* a Ta vacancy in a stack of amorphous HfO2 between TaN(001) electrodes with 4.8 more O per nm², in the electrode's outer plane at interface 1, at a site bonded to 5 N + 1 O, 8.0×10¹³ per cm²: LAK (remark: one site in one model; includes a wider rearrangement of the stack; not checked against measurements) formation energy at the electrode's Fermi level (against bcc Ta) -1.71 eV
* N at O's lattice site in an m-HfO2(010) stack between TiN(001) electrodes, excess O 7.5 nm⁻², 1.5 Å from the outermost electrode layer at interface 1, site with 1 Hf + 1 Ti nearest neighbours, areal density 9.4×10¹³ cm⁻²: HSE06 (remark: one site in one model; includes a wider rearrangement of the stack; not checked against measurements) formation energy at the electrode's Fermi level (against N2 molecules and O2 molecules) 3.40 eV
* interstitial H in a stack of orthorhombic Hf0.5Zr0.5O2 between TiN(111) electrodes, 1.8 Å from the electrode's outer plane at interface 2, 6.3×10¹³ per cm²: PBEsol (remark: one site in one model; not checked against measurements) formation energy at the electrode's Fermi level (against H2 molecules) -0.74 eV
* La substituting for Si in a stack of amorphous SiO2 sandwiched between W(110) electrodes, with 1.8 nm⁻² of excess O, 3.0 Å from the outermost electrode plane at interface 1, site bonded to 4 O, 8.8×10¹³ cm⁻²: LAK (remark: one site in one model; the defect moves or rebonds away from this site; includes another atom's leaving its site; not checked against measurements) formation energy at the electrode's Fermi level (against double hcp La and Si) -3.07 eV
* Ru vacancy in a stack of amorphous SiO2 between Ru(0001) electrodes with 1.1 more O per nm², within the electrode, d = 4.2 Å from interface 1, site with 12 Ru bonds, 10.5×10¹³ cm^-2: LAK (remark: one site in one model; far spins add noise; not checked against measurements) formation energy at the electrode's Fermi level (against hcp Ru) 2.34 eV
* F on O's site in a stack of amorphous HfO2 between Ru(0001) electrodes, 9.1 Å from the electrode's outer plane at interface 1, in the amorphous HfO2, at a site bonded to 3 Hf, 10.5×10¹³ per cm²: HSE06 (remark: one site in one model; includes a wider rearrangement of the stack; run without spin; not checked against measurements) formation energy at the electrode's Fermi level (against F2 molecules and O2 molecules) -1.47 eV
* La_Al in an amorphous-Al2O3 stack between TaN(001) electrodes carrying 4.8×10¹⁴ additional O per cm², in a-Al2O3, 8.6 Å from the outermost atomic plane of the electrode at interface 2, coordinated by 4 O, 8.0×10¹³ cm⁻²: HSE06 (remark: one site in one model; the defect moves or rebonds away from this site; includes a wider rearrangement of the stack; a hybrid's energy for a metal is a doubtful reference; not checked against measurements) formation energy at the electrode's Fermi level (against double hcp La and fcc Al) 0.54 eV
* interstitial O in a stack with an a-Al2O3 dielectric, TiN(001) top and bottom electrodes and 5.2 extra O per nm², 2.1 Å from the terminating plane of the electrode at interface 2, density per area 8.6×10¹³ cm⁻²: PBEsol (remark: one site in one model; the defect moves or rebonds away from this site; includes another atom's leaving its site; includes a wider rearrangement of the stack; not checked against measurements) formation energy at the electrode's Fermi level (against O2 molecules) -1.51 eV
* La on Hf's site in a stack of monoclinic HfO2(010) between W(110) electrodes, 2.6 Å from the outermost electrode plane at interface 1, site bonded to 5 O, 9.4×10¹³ cm⁻²: HSE06 (remark: one site in one model; a hybrid's energy for a metal is a doubtful reference; not checked against measurements) formation energy at the electrode's Fermi level (against double hcp La and hcp Hf) -0.04 eV
* H interstitial in an Pt(111)/amorphous ZrO2/Pt(111) stack, 2.2 Å from the terminating plane of the electrode at interface 1, density per area 9.9×10¹³ cm⁻²: r2SCAN (remark: one site in one model; includes a wider rearrangement of the stack; not checked against measurements) formation energy at the electrode's Fermi level (against H2 molecules) -0.52 eV
* C on O's site in a stack of amorphous Al2O3 between Mo(110) electrodes with 6.2 more O per nm², 0.9 Å from the electrode's outer plane at interface 1, at a site bonded to 1 Al + 3 Mo, 8.9×10¹³ per cm²: r2SCAN (remark: one site in one model; the defect moves or rebonds away from this site; includes another atom's leaving its site; includes a wider rearrangement of the stack; not checked against measurements) formation energy at the electrode's Fermi level (against graphite and O2 molecules) 3.15 eV
* V_O defect in the Ti3AlC(001)–a-HfO2–Ti3AlC(001) sandwich, in a-HfO2, 3.6 Å from the outermost atomic plane of the electrode at interface 2, coordinated by 3 Hf, 7.2×10¹³ cm⁻²: r2SCAN (remark: one site in one model; far spins add noise; not checked against measurements) formation energy at the electrode's Fermi level (against O2 molecules) 6.89 eV, scavenging energy to move this site's O into the electrode (negative if favourable) (between the electrode's inner atoms) 2.53 eV, scavenging energy to move this site's O into the electrode (negative if favourable) (in a vacancy of C that the electrode already has) 1.03 eV, energy to move this site's O to the nearer interface (negative if favourable) 1.41 eV
* O on N's site in a stack of amorphous HfO2 and amorphous SiO2 between TiN(001) electrodes with 1.7 more O per nm², 4.2 Å inside the electrode from interface 1 (with the amorphous HfO2), at a site bonded to 6 Ti, 8.6×10¹³ per cm²: r2SCAN (remark: one site in one model; not checked against measurements) formation energy at the electrode's Fermi level (against O2 molecules and N2 molecules) -1.64 eV
* N on O's site in a stack of orthorhombic Hf0.5Zr0.5O2 between W(001) electrodes, 1.8 Å from the electrode's outer plane at interface 2, at a site bonded to 1 W + 2 Zr, 7.5×10¹³ per cm²: r2SCAN (remark: one site in one model; not checked against measurements) formation energy at the electrode's Fermi level (against N2 molecules and O2 molecules) 2.86 eV
* V_O in an Pt(111)/m-HfO2(010)/Pt(111) stack, interface #1, 7.1 Å from the electrode's outermost atomic layer, in the monoclinic phase of HfO2, CN = 3 (Hf), 9.4×10¹³/cm²: LAK (remark: one site in one model; includes a wider rearrangement of the stack; a lone defect's would differ; includes a false magnetism of the electrode; far spins add noise; not checked against measurements) formation energy at the electrode's Fermi level (against O2 molecules) 5.13 eV, scavenging energy to move this site's O into the electrode (negative if favourable) (between the electrode's inner atoms) 6.39 eV, energy to move this site's O to the nearer interface (negative if favourable) 2.84 eV
* an O vacancy in a stack of amorphous Ta2O5 between TiN(001) electrodes with 5.2 more O per nm², 8.6 Å from the electrode's outer plane at interface 1, in the amorphous Ta2O5, at a site bonded to 3 Ta, 8.6×10¹³ per cm²: LAK (remark: one site in one model; includes a wider rearrangement of the stack; a lone defect's would differ; not checked against measurements) formation energy at the electrode's Fermi level (against O2 molecules) 4.69 eV, scavenging energy to move this site's O into the electrode (negative if favourable) (on an inner site of the electrode's N, which is pushed towards the interface or into it) 5.04 eV, scavenging energy to move this site's O into the electrode (negative if favourable) (in a vacancy of N that the electrode already has) 0.09 eV, energy to move this site's O to the nearer interface (negative if favourable) 3.11 eV
* interstitial B in a stack of amorphous SiO2 between Mo(110) electrodes with 1.8 more O per nm², 1.7 Å from the electrode's outer plane at interface 1, 8.9×10¹³ per cm²: LAK (remark: one site in one model; includes a wider rearrangement of the stack; not checked against measurements) formation energy at the electrode's Fermi level (against α-rhombohedral B) -0.56 eV
* F interstitial in an electrode/dielectric/electrode stack of (001)-oriented monoclinic HfO2 between TaC(001), 2.3 Å from the terminating plane of the electrode at interface 1, density per area 7.5×10¹³ cm⁻²: HSE06 (remark: one site in one model; not checked against measurements) formation energy at the electrode's Fermi level (against F2 molecules) -4.27 eV
* V_O in a monoclinic-ZrO2(010) stack between TiN(001) electrodes, 2.0 Å from the outermost electrode layer at interface 1, site with 1 Ti + 2 Zr nearest neighbours, areal density 9.2×10¹³ cm⁻²: HSE06 (remark: one site in one model; not checked against measurements) formation energy at the electrode's Fermi level (against O2 molecules) 5.93 eV, scavenging energy to move this site's O into the electrode (negative if favourable) (in a vacancy of N that the electrode already has) 1.95 eV, energy to move this site's O to the nearer interface (negative if favourable) 0.59 eV